Calculations on the (010) face of BaAuBiSe₃ (#11) (4.2 Å thick) with HSE (remark: doubtful: the cells may differ in a second way, such as a distortion that only some of them made, so their differences needn't come from the stated change) yield an E_vac − E_CBM of 3.04 eV.
With DFT-LDA, we obtain for a nanosheet of InSbTe₃ (#62) (1L) an E_vac − E_CBM of 4.45 eV.
Calculations on the (100) face of BaSr₂O₃ (#71) (3.7 Å thick) with r²SCAN yield an E_vac − E_CBM of 0.92 eV.
Calculations on the (11-20) face of BeZn₂Se₂Te (#156) (9.9 Å thick) with DFT-LDA yield an E_vac − E_CBM of 4.03 eV.